{"compound": "HF attack on F3Si–OCF3", "method": "OrbMol (a learned potential, on PBE0 structures)", "activation energy Ea [eV]": 1.004, "energy change of the reaction [eV]": -0.461}
{"compound": "SiCl2 insertion into H3Si-Cl", "method": "MP2 (Psi4)", "BE of the complex [kJ/mol]": 16.95, "insertion barrier relative to separated reactants [kJ/mol]": 42.99, "net energy change from reactants to products [kJ/mol]": -154.51}